When ZrS3 (P21/m) is calculated with a calculation of masses (PBEsol's bands fitted to HSE06's, without spin-orbit coupling), the assured density-of-states mass of the electrons in HSE06 is 1.48 mₑ.